Within ωB97X-D3(BJ), the homogeneous gas reaction OsO₄ + GeH₄ → OsO₂(GeH₃O)(OH) (addition route) is found to have a Hirshfeld charge on the Os in the first reactant of 0.97 e, a H-Ge distance (reacting bond in the second reactant) of 1.53 Å and a H-Ge Mayer bond order (reacting bond in the second reactant) of 0.96.